## wurtzite CdS in P63mc, indium incorporated on the cadmium sublattice (In_Cd)
r²SCAN+rVV10 with HSE06 band edges results
remark: further charges may be stable
transition level above valence band (+1/0): 2.20 eV
transition level below conduction band (+1/0): 0.03 eV
measured: CdS (P63mc): defect level below the conduction band = 34 meV (for In, donor, cation site)

## Ca2MgPt2 in Immm, (101) surface, ending in half a plane of Mg over Ca
r²SCAN results
surface energy: 1.04 J/m2

## orthorhombic LaAuZn3(0 0 1) surface in Cmcm, half a layer of Zn termination above LaAuZn
r²SCAN results
surface energy: 1.10 J/m2

## half-Heusler TiIrSb in F-43m, (100) surface, ending in TiSb over Ir
r²SCAN results
work function: 3.62 eV

## Nb2Ru3Ge2 in R3m, (10-11) surface, ending in half a plane of Ge over Ru, Nb, Ru, Ge and Ru, from the bulk band edges
HSE06 results
ionization potential: 4.62 eV

## W2SeS3 in Pm, F on Se's site
DD-RSH-CAM results
transition level above valence band (+1/0): 0.77 eV
transition level below conduction band (+1/0): 0.79 eV
transition level above valence band (0/-1): 1.40 eV
transition level below conduction band (0/-1): 0.16 eV

## Ba3AlO4F in Pnma, (100) surface, ending in O (out of OF) over F (out of OF), 2 Ba, Al, 2 O, Ba, O, O, Ba, 2 O, Al, 2 Ba, OF, OF and 2 Ba
r²SCAN results
surface energy: 1.03 J/m2

## trigonal VMoC(10-10) surface in P3m1, Mo termination above C
r²SCAN results
work function: 3.52 eV

## orthorhombic Y3Zn4Ga4(1 2 1) surface in Immm, Zn termination above Ga
r²SCAN results
outer atoms move out from slab middle (Zn): -0.20 Å

## rhombohedral CaGa2As2 in R-3m, interstitial hydrogen (H_i)
HSE06 results
transition level above valence band (0/-1): 0.00 eV
transition level below conduction band (0/-1): 0.40 eV

## monoclinic Ca2Ge3O8(1 1 0) surface in C2/m, O termination above O and CaGe
r²SCAN results
calculated gap at face: 3.65 eV

## orthorhombic BaYCuSe3 in Cmcm, potassium incorporated on the barium sublattice (K_Ba)
r²SCAN+rVV10 with HSE06 band edges results
transition level above valence band (0/-1): 0.04 eV
transition level below conduction band (0/-1): 1.74 eV